Simulation summary

Q: What does HSE06 hybrid DFT give for N on O's site next to interstitial F in monoclinic HfO2 (space group P21/c) (remark: N_O–F_i can rearrange into a lower defect)?
A: The metastable double acceptor level (−/2−) above E<sub>v</sub> is 2.10 eV and the metastable double acceptor level (−/2−) below E<sub>c</sub> is 3.58 eV.